Simulation summary

NbMo2SSe5 [Cm]
functional: r2SCAN+rVV10
density of states N(E) averaged over approximately EF ± 0.2 eV: 0.343 states/eV per atom

Ti2Rh [I4/mmm], (001) surface, 19.4-Å-thick slab
functional: r2SCAN-L
density of states N(E) averaged over approximately EF ± 0.2 eV: 1.044 states/eV per atom

Na2Fe2OSe2 [I4/mmm]
functional: DFT (PBEsol)
density of states N(E) averaged over approximately EF ± 0.2 eV: 0.642 states/eV per atom
spin polarization P close to the Fermi level: -39.48 %
isotropic shear modulus μ (Hill approximation): 27.44 GPa
Hill-averaged Young's modulus: 69.02 GPa
C11: 99.69 GPa
C12: 39.41 GPa

Nb2W2Mo [Fmm2], (110) surface, 9.1-Å-thick slab
functional: HISS
density of states N(E) averaged over approximately EF ± 0.2 eV: 0.584 states/eV per atom

CaMgZn2Al [I-4m2], (100) surface, 12.6 Å film
functional: DFT (PBEsol)
density of states N(E) averaged over approximately EF ± 0.2 eV: 0.608 states/eV per atom

Zr2PdAl3 [P63/mmc], (10-10) surface, 13.9-Å-thick slab
functional: DFT (PBEsol)
density of states N(E) averaged over approximately EF ± 0.2 eV: 0.898 states/eV per atom

WCo2Al [P4/mmm], (110) surface, 9.6 Å film
functional: HSE06 hybrid DFT
density of states N(E) averaged over approximately EF ± 0.2 eV: 0.421 states/eV per atom

MnFe4Ni5 [P4/m], (101) surface, 8.9-Å-thick slab
functional: r2SCAN meta-GGA
density of states N(E) averaged over approximately EF ± 0.2 eV: 0.592 states/eV per atom
spin polarization P close to the Fermi level: -50.60 %
largest atomic spin magnetic moment: 3.802 μ_B